DFT results

According to vdW-DF-cx, the neutral barium vacancy (V_Ba) (site 2 of 2) in NaBa₃Ta₂O₉ in P-3m1 (45-atom cell) has a mean density of states in a window of roughly ±0.4 eV centred on E_F of 0.726 states/eV per atom.
According to HSE06+D3(BJ), bromine substituting for selenium (Br_Se) (3-fold site) in Sb₈Se₃ in C2/m (1 in 9) has a ΔE_sub of 0.15 eV.